DFT results

With rev-vdW-DF2, we obtain for SnO (Pca21) (+1.5% uniaxial strain along [100]) a hole eff. mass (directional harmonic avg.) of 1.093 mₑ, a median photon energy of the optical transitions of 4.224 eV, a strain-induced change in total energy of 0.356 meV per atom and a stress along the uniaxial loading direction (positive for tension) of 0.612 GPa. Calculations on monoclinic As2TeSeBr2 (Cm) with LDA (remark: doubtful: it includes the strain energy of another functional's geometry) yield an energy relative to the Pm ordering with 46% unlike pairs of 91.73 meV per atom. Calculations on Ca2Pt2GaSn3 (Cm) (at 1 GPa) with HISS+SOC yield a calculated E_gap of 0.00 eV. Calculations on cubic Ca2NiO4 (Fd-3m) (lattice fixed to that of Sr2NiO4) with optB88-vdW yield a maximum atom-resolved spin moment of 1.940 μ_B.